First-principles data

| crystal | symmetry | functional | result |
|---|---|---|---|
| K₂PdBi₂ | Cmcm | GGA-PBE | magnetization M 0.0 μB/atom |
| RuBi₄Br₂ | C2/m | r²SCAN+rVV10 | ΔHf -0.3 eV per atom |